## an α-In2Se3-type monolayer of In2S3, at -1% biaxial strain, uniform polarization reversal at fixed lattice
PBEsol results
remark: not checked against measurements
switching barrier: 22.20 meV per 5-atom cell

## 2D In2Se3 (monolayer, structure type α-In2Se3), uniform polarization reversal at fixed lattice
HSE06 on r2SCAN+rVV10 geometries results
remark: not checked against measurements; not at this method's own saddle
switching barrier: 75.16 meV per 5-atom cell

## 1L-Ga2Se3 (α-In2Se3 type), uniform polarization reversal at fixed lattice
r²SCAN results
remark: not checked against measurements
switching barrier: 30.64 meV per 5-atom cell

## 1L-Ga2S3 (α-In2Se3 type), biaxial strain ε = -4%, uniform polarization switching, fixed cell
LDA results
remark: not checked against measurements
switching barrier: 56.76 meV per 5-atom cell